DFT results

We ran transition-state theory on optB88-vdW//r2SCAN+rVV10 on tetrakis(ethylmethylamido)hafnium adsorbed on a full inhibitor layer of (dimethylamino)trimethylsilane (bound by SiMe3(NMe2) + H* → SiC3H9* + C2H7N; 2.8 per nm²) on a-SiO₂ with a surface OH coverage of 4.1 per nm² (cell footprint 1.45 nm²) (remark: not checked against measurements; one patch of a glass that a learned potential made; the slab has a lower form; with estimated vibrations) and found that its log10 of the rate constant of molecular desorption in s⁻¹ (150 °C) is 9.1, its log10 of the rate constant of molecular desorption in s⁻¹ (250 °C) is 11.3 and its log10 of the rate constant of molecular desorption in s⁻¹ (350 °C) is 12.7.